Simulation summary

wurtzite CoO(0001) with 5.7 bridging OH per nm² (a model of cobalt's native oxide) versus methylated amorphous SiO2 (a model of SiOCH), with 2.8 Si-CH3 and 1.4 OH per nm², initial uptake of bis(ethylcyclopentadienyl)ruthenium after the inhibitor acetic acid (100 Pa; a layer with a one-molecule gap in each cell wherever it stays, which leaves SiOCH with none), precursor gas at 10 Pa | transition-state theory on HSE06-D3(BJ)//r²SCAN+rVV10 (no better than guessing on published processes) (remark: r2SCAN+rVV10 missed its lab check on sticking probabilities; first steps on ideal surfaces, not a film's selectivity; one patch of a glass that a learned potential made; the slab may have a lower form; this approach missed its lab check on selectivity; uptake on SiOCH may be too high; uptake on oxidised Co may be too low) | log10 of the uptake rate on oxidised Co over that on SiOCH (250 °C): -2.3 | log10 of the uptake rate on oxidised Co over that on SiOCH (350 °C): -2.0